Calculated properties

Within r2SCAN meta-GGA, the 99Ru Mössbauer spectrum of La4Ru2Sn (Cc) is found to have a mean isomer shift δ with respect to metallic ruthenium of 0.01 mm/s.
The 99Ru Mössbauer spectrum of ordered Hf0.25Zr0.75Ru (Pmmm) was studied in r2SCAN meta-GGA, where its mean isomer shift δ with respect to metallic ruthenium equals -0.06 mm/s.